Calculated properties

crystal	symmetry	functional	result
rhombohedral Sr4Zn2In	R-3m	r2SCAN	number of 3d electrons per zinc atom in filled states 10; mean energy of the filled zinc 3d states measured from the Fermi level -7.35 eV; number of 5s electrons per indium atom in filled states 1.7; mean energy of the filled indium 5s states measured from the Fermi level -5.15 eV; number of 5p electrons per indium atom in filled states 3.5; mean energy of the filled indium 5p states measured from the Fermi level -1.14 eV
cubic ScNi4In	F-43m	r2SCAN	number of 5p electrons per indium atom in filled states 2.5; mean energy of the filled indium 5p states measured from the Fermi level -3.87 eV
tetragonal BaPd4In2	I4/mcm	r2SCAN	number of 5p electrons per barium atom in filled states 5.9; mean energy of the filled barium 5p states measured from the Fermi level -13.72 eV; number of 4d electrons per palladium atom in filled states 9.4; mean energy of the filled palladium 4d states measured from the Fermi level -2.83 eV; number of 5s electrons per indium atom in filled states 1.3; mean energy of the filled indium 5s states measured from the Fermi level -5.91 eV
Sc2Ir5GaB2	P4/mbm	r2SCAN	number of 3d electrons per scandium atom in filled states 1.8; mean energy of the filled scandium 3d states measured from the Fermi level -3.17 eV; number of 5d electrons per iridium atom in filled states 7.9; mean energy of the filled iridium 5d states measured from the Fermi level -3.71 eV; number of 4s electrons per gallium atom in filled states 1.1; mean energy of the filled gallium 4s states measured from the Fermi level -8.14 eV
La3IrAl3Sn2	P-62m	r2SCAN	number of 5d electrons per lanthanum atom in filled states 2.2; mean energy of the filled lanthanum 5d states measured from the Fermi level -2.37 eV; number of 4f electrons per lanthanum atom in filled states 0.2; mean energy of the filled lanthanum 4f states measured from the Fermi level -1.88 eV; number of 5d electrons per iridium atom in filled states 7.9; mean energy of the filled iridium 5d states measured from the Fermi level -2.90 eV
monoclinic YSc3Ni2	C2/m	r2SCAN	number of 4d electrons per yttrium atom in filled states 2.3; mean energy of the filled yttrium 4d states measured from the Fermi level -1.84 eV; number of 3d electrons per scandium atom in filled states 1.9; mean energy of the filled scandium 3d states measured from the Fermi level -1.48 eV; number of 3d electrons per nickel atom in filled states 8.8; mean energy of the filled nickel 3d states measured from the Fermi level -2.13 eV
triclinic C16H6F10N2	P-1	r2SCAN+rVV10	number of 2p electrons per fluorine atom in filled states 5.2; mean energy of the filled fluorine 2p states measured from the valence band edge -6.57 eV
Ni9SnSb2	P4/mmm	r2SCAN	number of 5s electrons per antimony atom in filled states 1.6; mean energy of the filled antimony 5s states measured from the Fermi level -11.13 eV; number of 5p electrons per antimony atom in filled states 3.5; mean energy of the filled antimony 5p states measured from the Fermi level -5.54 eV
tetragonal YFe2Al2B	P4/mmm	r2SCAN	number of 2p electrons per boron atom in filled states 2.6; mean energy of the filled boron 2p states measured from the Fermi level -3.43 eV
tetragonal PbBiS2F	P4/nmm	r2SCAN+rVV10	number of 6s electrons per lead atom in filled states 1.9; mean energy of the filled lead 6s states measured from the valence band edge -6.07 eV; number of 6p electrons per lead atom in filled states 0.9; mean energy of the filled lead 6p states measured from the valence band edge -3.51 eV; number of 6s electrons per bismuth atom in filled states 1.9; mean energy of the filled bismuth 6s states measured from the valence band edge -10.16 eV
MgRhBi2	P-3m1	r2SCAN	number of 4d electrons per rhodium atom in filled states 8.6; mean energy of the filled rhodium 4d states measured from the Fermi level -2.35 eV; number of 6s electrons per bismuth atom in filled states 1.8; mean energy of the filled bismuth 6s states measured from the Fermi level -11.15 eV; number of 6p electrons per bismuth atom in filled states 3.5; mean energy of the filled bismuth 6p states measured from the Fermi level -2.98 eV
tetragonal La2EuS4	I-42d	r2SCAN	number of 3p electrons per sulfur atom in filled states 4.6; mean energy of the filled sulfur 3p states measured from the valence band edge -3.75 eV